Simulation summary

Be1 C2 Mo4 [Cmcm] / r²SCAN / width of the hyperbolic range of photon energy: 0.00 eV / chroma C*: 6 / lightness L*: 80 / redness a*: -1 / yellowness b*: 6 / ratio of the second-greatest to the greatest of the three principal plasma energies: 0.84
Cu3 Si2 Zr1 [C2/m] / r2SCAN+rVV10 / width of the hyperbolic range of photon energy: 0.00 eV / chroma C*: 2 / lightness L*: 76 / redness a*: -1 / yellowness b*: 1 / least plasma energy over polarisations: 3.76 eV
ZrTaN [P4/nmm] / r²SCAN / width of the hyperbolic range of photon energy: 0.00 eV / chroma C*: 14 / lightness L*: 78 / redness a*: 0.00 / yellowness b*: 14 / least plasma energy over polarisations: 4.57 eV
In5 Te3 [Cmcm] / r2SCAN+rVV10 / width of the hyperbolic range of photon energy: 0.00 eV / chroma C*: 2 / lightness L*: 82 / redness a*: -1 / yellowness b*: -2 / least plasma energy over polarisations: 2.12 eV
Al8 Mn4 Th1 [I4/mmm] / r²SCAN / width of the hyperbolic range of photon energy: 0.00 eV / chroma C*: 0.0 / lightness L*: 79 / redness a*: 0.00 / yellowness b*: 0.0 / least plasma energy over polarisations: 2.44 eV
LaAg4Si2 [Cmmm] / r²SCAN / width of the hyperbolic range of photon energy: 0.00 eV / chroma C*: 2 / lightness L*: 77 / redness a*: 0.00 / yellowness b*: 2 / least plasma energy over polarisations: 4.60 eV
C4 Zr5 [P-1] / r²SCAN / width of the hyperbolic range of photon energy: 0.00 eV / chroma C*: 2 / lightness L*: 72 / redness a*: -1 / yellowness b*: 1.8 / least plasma energy over polarisations: 2.63 eV
Bi1 Sc4 Te3 [I4/mmm] / r²SCAN / width of the hyperbolic range of photon energy: 0.00 eV / chroma C*: 7 / lightness L*: 60 / redness a*: -1 / yellowness b*: -7 / least plasma energy over polarisations: 3.40 eV
Al1 Fe4 Zr1 [F-43m] / r²SCAN / width of the hyperbolic range of photon energy: 0.00 eV / chroma C*: 6 / lightness L*: 80 / redness a*: -1 / yellowness b*: 6 / least plasma energy over polarisations: 3.24 eV
Al1 Si3 Ti2 [Amm2] / r2SCAN+rVV10 / width of the hyperbolic range of photon energy: 0.00 eV / chroma C*: 1 / lightness L*: 76 / redness a*: 1 / yellowness b*: -1 / least plasma energy over polarisations: 2.68 eV
Pd25Ge9 [P-3] / r2SCAN+rVV10 / width of the hyperbolic range of photon energy: 0.00 eV / chroma C*: 5 / lightness L*: 81 / redness a*: 0.00 / yellowness b*: 5 / least plasma energy over polarisations: 2.61 eV
Cu5Zn8 [I-43m] / r²SCAN / width of the hyperbolic range of photon energy: 0.00 eV / chroma C*: 4 / lightness L*: 85 / redness a*: 4 / yellowness b*: 0.0 / least plasma energy over polarisations: 6.11 eV